DFT results

amorphous SiO2 with 4.1 OH per nm², Nb atom (in F3Nb; bonded to 3 F, and to 3 O of the surface) of the adsorbed product of the step O-H* + O-NbF4* → (O)2NbF3* + HF (earlier: NbF5 monomer binds at O-H and loses F as HF), coverage 0.69 per nm² / PBEsol ΔSCF on r2SCAN+rVV10 geometries (remark: not checked against measurements; one small patch, and a learned potential made the glass; the surface is metastable, as it has a lower form; the product may have lower forms; less sure, as electrons probably drifted into a level that the hole pulls down; less sure for a transition metal in a compound) / Nb 3d5/2 BE shift from Nb with 5 bonded F neighbors in NbF5 vapor -2.36 eV